Computed values

r2SCAN+rVV10 predicts that SnSb2 [P-3m1, trigonal] has a volume of 29.5 Å³ per atom.
r2SCAN gives PaGe2 [Fddd, orthorhombic] a computed band gap of 0.00 eV.
the study of adsorption in HSE06 (starting from r2SCAN's structures) gives YHf2Au7 (100) [Pmmn, orthorhombic] an adsorption energy of O by HSE06 of -0.52 eV.
r2SCAN+rVV10 predicts that MnVW4Se12 [P1, triclinic] has a formation energy of -0.60 eV per atom.
r2SCAN gives CrVO4-type GaPO4 a density of 4.43 g/cm³, an energy above competing phases of 29 meV/atom and a cohesive energy of 5.21 eV/atom. As measured, GaPO4 (trigonal, P3121) has a density of 3.567 g/cm³.
r2SCAN+rVV10 gives TlTaO3 [Pm-3m, cubic] a computed least direct gap of 0.91 eV.
the study of a defect (r2SCAN+rVV10, against HSE06's band edges) predicts that Cl on S's site in In2SeS2 [R-3m] has a defect's formation energy in mid-gap, under the growth that favours it of -0.68 eV.
r2SCAN gives Ti3NbO6 [R3, rhombohedral] a largest atomic moment of 0.51 μB, a magnetisation of 0.11 T, a size of the spin polarisation at Fermi level of 91 % and a lead of parallel spins over the best other order of 13 meV per magnetic atom.
the study of doping limits (r2SCAN, against HSE06's band edges) predicts that Cs2NdYTe4 [P2/m] has a p-type doping limit above the valence-band top of -0.46 eV and a n-type doping limit below the conduction-band bottom of -0.96 eV.
HSE06 predicts that Hf3Ni3As4 [I-43d, cubic] has a computed band gap of 1.25 eV.
r2SCAN predicts that ThSiS4 [I4_1/acd, tetragonal] has a volume of 24.3 Å³ per atom.
r2SCAN gives RbZr4O2N3 [P6_3/mmc, hexagonal] a shear modulus of 96 GPa and a Young's modulus of 244 GPa.
r2SCAN predicts that Ti3Au3C2 [P6_3/mmc, hexagonal] has a net magnetic moment of 0.00 μB per atom.
r2SCAN+U predicts that VSiO(PO4)2 [P-1, triclinic] has a bulk modulus of 27 GPa.
r2SCAN gives Re3B4 [Cmcm, orthorhombic] a formation energy of -0.37 eV per atom.
r2SCAN predicts that AuHf30SbC15TeBr28 [Cm, monoclinic] has a density of 7.64 g/cm³, an energy above competing phases of 34 meV/atom, a cohesive energy of 5.90 eV/atom and a states at Fermi level of 0.10 per eV per atom.
r2SCAN gives Ta3RhGe2C [P3m1, trigonal] a computed band gap of 0.00 eV.
HSE06 predicts that LaTh3CN3 [Pm-3m, cubic] has a density of 10.31 g/cm³ and an energy above competing phases of 19 meV/atom.
r2SCAN predicts that brown phase BaNd2CuO5 (101) (remark: 4f levels left out) has an ionization potential of 3.57 eV.
HSE06 predicts that edgarbaileyite (Hg6Si2O7) has a computed least direct gap of 2.55 eV and a computed band gap with spin-orbit coupling of 2.33 eV.
r2SCAN+D4 predicts that BN (110) [F-43m, cubic] has a surface energy of 3.26 J/m².
r2SCAN+rVV10 gives CsKPtTe2Se [P-1, triclinic] a computed band gap of 0.98 eV.
r2SCAN+U+rVV10 predicts that NiV2F12 [R-3] has a barrier to sliding of 1.47 meV/Å².
r2SCAN+rVV10 gives KNa2Sc4Cu5Sn5 [P3m1] a volume of 23.6 Å³ per atom.
r2SCAN predicts that NbCo [Pm-3m] has a formation energy of -0.13 eV per atom.
r2SCAN gives NaPd8Se4Br8 [P-4m2, tetragonal] a formation energy of -0.52 eV per atom.
r2SCAN+U predicts that Sr2TaMoO6 [I4/m, tetragonal] has a density of 6.93 g/cm³ and an energy above competing phases of -55 meV/atom.
r2SCAN predicts that Hf6RuSb2 [P-62m, hexagonal] has a volume of 21.0 Å³ per atom.
r2SCAN predicts that Pt2PbSn [P-6m2, hexagonal] has a shear modulus of 40 GPa and a Young's modulus of 109 GPa.
r2SCAN predicts that the (0001) surface of Cu15O8 [R-3m] (slab: large) has an adsorption energy of S by r2SCAN of -0.57 eV.
a hydrogen-like model (on r2SCAN+rVV10's band mass) predicts that hydrogen at an interstitial site (H_{i}) in Al2Ge5O13 [P-1, triclinic] (remark: a hydrogen-like estimate) has an interstitial hydrogen's donor level below the conduction-band bottom, by HSE06 of 0.03 eV and a defect's deepest level by HSE06, from the nearer band edge of 0.03 eV.
r2SCAN+rVV10 predicts that Mo17TcS36 [Amm2, orthorhombic] has a net magnetic moment of 0.00 μB per atom.